DFT results

| Formula | Space group | Method | Result |
|---|---|---|---|
| intermetallic ScRuIrAl | F$\bar{4}$3m | r²SCAN | unscreened plasma frequency 5.47 eV; rms band velocity at the Fermi level 5.23 ×10⁵ m/s; ρ·λ 9.18 ×10⁻¹⁶ Ω m² |
| intermetallic Mg$_6$PdGa$_2$ | P$\bar{6}$2m | r²SCAN | Im ε$_{inter}$ at ħω = 3 eV 9.6; Im ε$_{inter}$ at ħω = 5 eV 2.4 |